{"formula": "CsHg2AlTe4", "sg": "P3121", "case": "(01-12) surface", "xc": "r²SCAN", "surface energy [J m⁻²]": 0.19}
{"formula": "Be2NiCo", "sg": "Fm-3m", "case": "(210) slab, non-spin-polarized", "xc": "r²SCAN", "surface energy [J m⁻²]": 3.20}
{"formula": "Re2TlKO8", "sg": "P1", "case": "(001) slab", "xc": "r²SCAN", "surface energy [J m⁻²]": 0.17}
{"formula": "MgMo3Te4I4", "sg": "R3m", "case": "(01-12) surface", "xc": "r2SCAN+rVV10", "surface energy [J m⁻²]": 0.32}
{"formula": "CdBeS2", "sg": "I-42d", "case": "(102) surface", "xc": "r²SCAN", "surface energy [J m⁻²]": 0.52}
{"formula": "OsRuW", "sg": "Ama2", "case": "(013) slab", "xc": "r²SCAN", "surface energy [J m⁻²]": 2.91}
{"formula": "Zn6Nd2Ge3", "sg": "P-62m", "case": "(11-21) slab, different surface termination", "xc": "r²SCAN", "surface energy [J m⁻²]": 1.08}
{"formula": "Al4BeTe7", "sg": "C2", "case": "(100) slab", "xc": "r²SCAN", "surface energy [J m⁻²]": 0.40}
{"formula": "ScLuBr4Cl2", "sg": "C2/m", "case": "(100) slab", "xc": "r2SCAN+rVV10", "surface energy [J m⁻²]": 0.10}
{"formula": "Zn2CoMn9N12", "sg": "P3m1", "case": "(0001) surface", "xc": "r²SCAN", "surface energy [J m⁻²]": 1.10}
{"formula": "ZnTiN2", "sg": "I-42d", "case": "(112) surface", "xc": "r²SCAN", "surface energy [J m⁻²]": 2.01}
{"formula": "AlLa2I3", "sg": "P-3m1", "case": "(0001) slab", "xc": "GGA-PBEsol", "surface energy [J m⁻²]": 0.02}
{"formula": "BeSiAs2", "sg": "P-4m2", "case": "(211) slab", "xc": "r²SCAN", "surface energy [J m⁻²]": 1.11}
{"formula": "BiCdSr2As", "sg": "Cmc21", "case": "(021) slab", "xc": "r2SCAN+rVV10", "remark": "may be polar", "surface energy [J m⁻²]": 0.75}
{"formula": "WO3", "sg": "P212121", "case": "(100) slab", "xc": "r²SCAN", "remark": "perhaps lowered by a distortion", "surface energy [J m⁻²]": 0.65}
{"formula": "Mo2Nb2Ti3Hf", "sg": "R3m", "case": "(11-20) slab", "xc": "r²SCAN", "surface energy [J m⁻²]": 2.17}